DFT results

* Gd(NH2)3 (P6322): r2SCAN+rVV10 largest atomic moment 6.90 μB, magnetisation 0.00 T, lead of parallel spins over the best other order -1 meV per magnetic atom
* B1 Si2 Ti6 (P-62m): DFT (PBE) shear modulus 103 GPa, Young's modulus 252 GPa
* RbZr3I6 (P-1): r2SCAN+D3 calculated least direct gap 0.32 eV
* Hg2 Se4 Sn1 (I-4): r2SCAN+rVV10 bulk modulus 35 GPa
* vanadium oxydibromide (VOBr2) (Imm2): HSE06+D3 calculated band gap 2.9 eV
* nickel tellurite (NiTeO3) (R-3): r2SCAN+rVV10 net moment 0.0 μB per atom
* lithium scandate (LiScO2) (I4_1/amd): DFT (PBE) density 3.36 g/cm³, energy above competing phases -88 meV/atom, cohesive energy 5.99 eV/atom
* Ba1 Be4 Ca1 N4 (P4/nbm): r2SCAN+rVV10 volume 12 Å³ per atom